Calculated properties

Task: estimate the r2SCAN result for Zn2SiO5 (space group Imm2).
Answer: maximum Pockels coefficient r<sub>max</sub> 0.61 pm/V, (n³r)_max 3.02 pm/V and maximum n³r/ε with ε along the applied field 0.56 pm/V

Q: What does r2SCAN+rVV10 give for HfCs<sub>2</sub>S<sub>3</sub> (space group Cmcm)?
A: The Cs RMS displacement per axis at 298 K is 0.163 Å, the Hf RMS displacement per axis at 298 K is 0.106 Å and the S RMS displacement per axis at 298 K is 0.154 Å.

Q: What does HSE06 + SOC give for SnCdCu<sub>2</sub>Se<sub>3</sub>S (space group Cm)?
A: The intrinsic carrier concentration at 600 K is 1.4e+16 cm^-3 and the intrinsic carrier concentration at 900 K is 3.1e+17 cm^-3.

Task: estimate the r2SCAN result for PtCaTeO<sub>6</sub> (space group P312).
Answer: Ca RMS displacement per axis at 0 K 0.047 Å, Pt RMS displacement per axis at 0 K 0.026 Å, Te RMS displacement per axis at 0 K 0.029 Å and O RMS displacement per axis at 0 K 0.054 Å